[rev-vdW-DF2] reaction AlH(EtCp)* → AlH* + (EtCp)* on Al/Ni-terminated NiAl(110) (remark: this method missed its lab check): activation barrier relative to the adsorbed reactant = 1.55 eV
[optB88-vdW//rev-vdW-DF2] reaction SiH2Cl2* → SiH2Cl* + Cl* on Co/Si-terminated CoSi(100) precovered with 8.5 Cl per nm², 1.17 nm² surface supercell (remark: the same calculation in rev-vdW-DF2 missed its lab check on clean surfaces' barriers; the surface itself rearranges; it may split as it lands; the layer rearranges into a higher form than its reference, and a lower one may exist): activation barrier relative to the adsorbed reactant = 3.32 eV
[optB88-vdW//rev-vdW-DF2] the reaction CH3F* → CH3* + F* on Al/Co-terminated CoAl(110) (remark: the same calculation in rev-vdW-DF2 missed its lab check): activation barrier relative to the adsorbed reactant = 0.78 eV, saddle-point energy with respect to the gaseous reactant = 0.51 eV
[r²SCAN+rVV10//rev-vdW-DF2] the reaction CH2C* → CHC* + H* on Si-terminated tetragonal MoSi2(112) (remark: the same calculation in rev-vdW-DF2 missed its lab check; the surface itself rearranges): activation barrier relative to the adsorbed reactant = 1.57 eV
[RPBE//rev-vdW-DF2] CH₃C(ads) → CH₃(ads) + C(ads) on Al-terminated RuAl(100): activation barrier relative to the adsorbed reactant = 1.18 eV
[optB88-vdW//rev-vdW-DF2] reaction Mo((CH3)3CN)2(N(CH3)2)2* → Mo((CH3)3CN)(N(CH3)2)2* + (CH3)3CN* on Mo(110) precovered with 1.7 N(CH3)2 per nm², 1.75 nm² surface supercell (remark: the same calculation in rev-vdW-DF2 missed its lab check on clean surfaces' barriers): activation barrier relative to the adsorbed reactant = 0.25 eV, saddle-point energy with respect to the gaseous reactant = -4.00 eV, TS energy shift, covered minus clean surface, gas-referenced = 0.25 eV
[rev-vdW-DF2] surface reaction SiHOCH₃* → CH₃O* + SiH* on the Si termination of HfSi(210) indexed with b < c < a (remark: this method missed its lab check): activation barrier relative to the adsorbed reactant = 0.41 eV
[RPBE//rev-vdW-DF2] reaction chd* → cyclo[CH2CHCHCHCHCH]* + H* on Si-terminated Mo3Si(110), chd: 1,3-cyclohexadiene: activation barrier relative to the adsorbed reactant = 0.89 eV, saddle-point energy with respect to the gaseous reactant = 0.79 eV
[optB88-vdW//rev-vdW-DF2] step c-[C(CH₂CH₃)(SiH)CHCHCHCH](ad) → c-[C(CH₂CH₃)(Si)CHCHCHCH](ad) + H(ad) on the Si-terminated (011) facet of IrSi (b < a < c) (remark: the same calculation in rev-vdW-DF2 missed its lab check): activation barrier relative to the adsorbed reactant = 0.24 eV
[r²SCAN+rVV10//rev-vdW-DF2] the reaction CH2ICHO* → CH2ICO* + H* on Ru(0001) (remark: the same calculation in rev-vdW-DF2 missed its lab check; a reactant or product has no intact minimum; further bonds break past the saddle): activation barrier relative to the adsorbed reactant = 0.12 eV, saddle-point energy with respect to the gaseous reactant = -2.36 eV
[rev-vdW-DF2] reaction CHCHCHC* → CHCHCH* + C* on Si-terminated C54-TiSi₂(111) (remark: this method missed its lab check; the surface itself rearranges; the saddle has no imaginary mode on a rigid slab; the barrier may be too low, as DFT didn't follow the whole path): activation barrier relative to the adsorbed reactant = 1.39 eV
[r²SCAN+rVV10//rev-vdW-DF2] reaction Sc(Me-amd)Cp2* → Sc(CH3NC(CH3)NCH2)Cp2* + H* on Al/Sc-terminated Al3Sc(111), Me-amd: N,N'-dimethylacetamidinate (remark: the same calculation in rev-vdW-DF2 missed its lab check): activation barrier relative to the adsorbed reactant = 1.34 eV, saddle-point energy with respect to the gaseous reactant = 0.04 eV
[optB88-vdW//rev-vdW-DF2] dissociation step C2(a) → 2 C(a) on CoSi₂(111) with an outermost Si layer (remark: the same calculation in rev-vdW-DF2 missed its lab check; the saddle has no imaginary mode on a rigid slab; the barrier may be too low, as DFT didn't follow the whole path): activation barrier relative to the adsorbed reactant = 2.24 eV
[rev-vdW-DF2] dissociation of adsorbed Cu(C₂H₄) into Cu* and C₂H₄* on Cu(111) (remark: this method missed its lab check): activation barrier relative to the adsorbed reactant = 0.79 eV
[r²SCAN+rVV10//rev-vdW-DF2] reaction Ir(MeCp)(cod)* → Ir(MeCp)* + cod* on Ir(211), cod: 1,5-cyclooctadiene (remark: the same calculation in rev-vdW-DF2 missed its lab check; DFT didn't follow the whole path; an earlier saddle may be higher): activation barrier relative to the adsorbed reactant = 0.72 eV, saddle-point energy with respect to the gaseous reactant = -4.35 eV
[RPBE//rev-vdW-DF2] splitting of chemisorbed CH₃C(CH)CH₃ into adsorbed CH₃C(C)CH₃ and a hydrogen adatom on Al-terminated Al₃Ti(110): activation barrier relative to the adsorbed reactant = 0.57 eV
[RPBE//rev-vdW-DF2] splitting of SiIN(CH₃)₂* into N(CH₃)₂* and SiI* on the TaSi₂(101̄2) surface with silicon as the outermost layer: activation barrier relative to the adsorbed reactant = 0.37 eV
[optB88-vdW//rev-vdW-DF2] dissociation of adsorbed SiH₂F into adsorbed SiH₂ and an adsorbed F atom on Si-terminated MnP-type RhSi(011) (axes b < a < c) (remark: the same calculation in rev-vdW-DF2 missed its lab check): activation barrier relative to the adsorbed reactant = 0.19 eV
[r²SCAN+rVV10//rev-vdW-DF2] splitting of CHCC* into CH* + C2* on the mixed aluminum/iridium-terminated IrAl(110) surface (remark: the same calculation in rev-vdW-DF2 missed its lab check): activation barrier relative to the adsorbed reactant = 0.77 eV
[RPBE//rev-vdW-DF2] reaction SiI* → I* + Si* on Ru/Si-terminated CsCl-type RuSi(110): activation barrier relative to the adsorbed reactant = 0.63 eV
[r²SCAN+rVV10//rev-vdW-DF2] elementary step Ta(NH₃)I₂* → Ta(NH₂)(HI)I* on the N termination of ε-TaN(101̄1) (remark: the same calculation in rev-vdW-DF2 missed its lab check; the barrier may be far too high, as the path may not begin at the reactant's lowest pose; only an estimate, as no saddle converged): activation barrier relative to the adsorbed reactant = 2.08 eV
[rev-vdW-DF2] HCOO(ads) → HCO(ads) + O(ads) on the Rh(111) surface (remark: this method missed its lab check): activation barrier relative to the adsorbed reactant = 1.15 eV
[rev-vdW-DF2] Al(CH₃CH(CH₂)CH₃)2 → Al(CH₃CH(CH₂)CH₃) + CH₃CH(CH₂)CH₃ (all species adsorbed, RhAl(110), Al/Rh termination) (remark: this method missed its lab check): activation barrier relative to the adsorbed reactant = 0.39 eV
[rev-vdW-DF2] splitting of chemisorbed Si₂Cl₆ into adsorbed SiCl₂SiCl₃ and a chlorine adatom on Si-terminated NiSi₂(111) (remark: this method missed its lab check): activation barrier relative to the adsorbed reactant = 0.63 eV, saddle-point energy with respect to the gaseous reactant = 0.14 eV